DFT results

HSE06 (VASP, on relaxed structures, arrangements: 3) predicts that Si hopping along Si⁰-Si²⁺-O at a Si(001)/SiO2 interface, model A (entry 22: Si-Si 2.38 Å, Si-O-Si 139°) has a formation energy relative to the atom in crystalline Si of 3.92 eV. DFT-HSE06 predicts that the Ge diffusion hop along the Si⁰–C–O path, with C substituting for Si²⁺, in Si(001)/SiO₂ interface model B at a strain of +4.0% (entry 12: Si–Si bond length 2.34 Å, Si–O–Si bond angle 138°) has a formation energy relative to the atom in crystalline Si of 2.79 eV and an energy change in the hop of -2.93 eV. r²SCAN (CP2K, relaxed) gives germanium diffusion via O–Si⁴⁺–O around site 16 in SiO₂/Si(110) interface model D (∠Si–O–Si = 129° and 152°) a formation energy relative to the atom in crystalline Si of 3.49 eV. HSE06 (VASP, on relaxed structures, cutoff ev: 550, fock grid: Normal) gives Ar hopping along Si⁰-Si³⁺-O at a thick Si(001)/SiO2 interface, model F (entry 7: Si-Si 2.35 Å, Si-O-Si 131°) a formation energy relative to the atom in crystalline Si of -5.87 eV. DFT-HSE06 gives Na hopping along O-Si⁴⁺-O in amorphous SiO2, model D (around 18: Si-O-Si 116° and 148°) a formation energy relative to the atom in crystalline Si of -2.10 eV, an energy change in the hop of 0.430 eV and a migration barrier of 3.71 eV. HSE06 (CP2K, on relaxed structures, arrangements: 3) gives Sb hopping along Si⁰-Si²⁺-O at a thick Si(001)/SiO2 interface, model C (entry 30: Si-Si 2.33 Å, Si-O-Si 141°) a formation energy relative to the atom in crystalline Si of 3.35 eV. DFT-HSE06 gives the O→Si⁴⁺→O hopping pathway for O in a-SiO₂ (structure E, site 1, θ(Si-O-Si) = 112°, 160°) a formation energy relative to the atom in crystalline Si of 4.86 eV, an energy change in the hop of -0.260 eV and a migration barrier of 2.46 eV. HSE06 (VASP, on relaxed structures, arrangements: 3) gives the boron atom migrating along the Se–Si⁴⁺–O linkage, with selenium substituted for one oxygen atom, at the interface between Si(111) and SiO₂ (around site 27 of model D, Si–O–Si bond angles of 148° and 131°) a formation energy relative to the atom in crystalline Si of 2.58 eV.